a-InGaZnO4 cooled at a rate of 270 × 10¹² K/s, In atom (bonded to 5 O; 2.86 Å from the defect) at an O vacancy holding two H (charge +2; as one H on metal and a hydroxyl; the missing O was bonded to 2 Ga and 1 Zn; nearest metals Ga at 1.8 Å, Zn at 1.9 Å, Ga at 2.4 Å, In at 2.8 Å and Zn at 3.6 Å) by r2SCAN (remark: such values missed their lab check, which had only other elements; a learned potential made the glass; includes a lasting rearrangement of the glass) -> ¹¹⁵In quadrupolar coupling constant C_Q 219 MHz, asymmetry parameter η of the electric field gradient tensor 0.71